DFT results

| compound | case | method | remark | C_Q(²H) [MHz] | asymmetry ηQ of the quadrupole coupling tensor |
|---|---|---|---|---|---|
| amorphous indium-gallium oxide (1:5 In:Ga) | H atom (neighbours Ga at 1.54 Å (which has 3 O); nearest O at 2.56 and 2.64 Å) at interstitial H (charge -1; as H on metal; nearest metals Ga at 1.5 Å, Ga at 3.0 Å, Ga at 3.0 Å, Ga at 3.2 Å and Ga at 3.3 Å) | LAK on r²SCAN geometries | such values missed their lab check, which had only other elements; a learned potential made the glass; usually not the lowest form at this charge | 0.083 | 0.02 |
| amorphous gallium-zinc oxide (1:1 Ga:Zn) | H atom (of a hydroxyl; nearest O at 0.974 and 2.02 Å; its O has Ga at 1.92 Å (which has 4 O), Ga at 1.95 Å (4 O)) at an O vacancy holding two H (charge +2; as one H on metal and a hydroxyl; the missing O was bonded to 2 Ga and 1 Zn; nearest metals Ga at 1.9 Å, Ga at 1.9 Å, Ga at 3.5 Å, Zn at 3.8 Å and Ga at 3.8 Å) | HSE06 on r²SCAN geometries | such values missed their lab check, which had only other elements; a learned potential made the glass; includes a lasting rearrangement of the glass | 0.266 | 0.10 |